Computed values

[r2SCAN+rVV10] NaTlThCl6 (#163): formation energy = -2.15 eV per atom
[r2SCAN] SrMgPdZn2 (#44): formation energy = -0.39 eV per atom
[r2SCAN] CaAgAuZn2 (#44): formation energy = -0.36 eV per atom
[r2SCAN+rVV10] Rb2AgBr2Cl2 (Pmm2): formation energy = -1.43 eV per atom